Simulation summary

With r2SCAN+rVV10, we obtain for Cs2S (P-3m1, #164) a crystal density of 3.75 g/cm³ and a cohesion energy of 2.69 eV/atom. In the lab, Cs2S (Pnma) shows a density of 4.15 g/cm³ (pycnometric) and a cohesive energy of 2.74 eV per atom (heats of formation). Calculations on ThLuLa2 (P-3m1, #164) with DFT-PBEsol yield a crystal density of 9.01 g/cm³ and a DOS at E_F of 1.46 per eV per atom. With r2SCAN+rVV10, we obtain for CrLiS2 (I41/amd, #141) a crystal density of 3.32 g/cm³, a ΔE vs. competing phases of 126 meV atom⁻¹ and a cohesion energy of 4.06 eV/atom. As measured, CrLiS2 (ordered NiAs type, P-3m1) has a density of 3.26 g/cm³ (X-ray density, X-ray diffraction). Calculations on TlGe3TeI5 (P3m1) with optB86b-vdW yield a crystal density of 5.64 g/cm³ and a ΔE vs. competing phases of 65 meV atom⁻¹.